Crystal & System & Method & Remark & Specific surface energy (mean of both faces) [J/m^2] & Relative energy ΔE referenced to monoclinic P21/c bulk [meV per cation] & Absolute vacuum-level difference between the two surfaces [eV] \\
\hline
a free-standing (100) film of 4 cation layers cut from antipolar orthorhombic (Pbca) Hf0.5Zr0.5O2 & indexed on a 10.0 × 5.2 × 5.1 Å cell, Hf and Zr in alternate planes, bare & LDA on r2SCAN+rVV10 geometries & not checked against measurements; it may have no barrier to the lower form; only metastable & 2.0 & 872.9 & 0.00 \\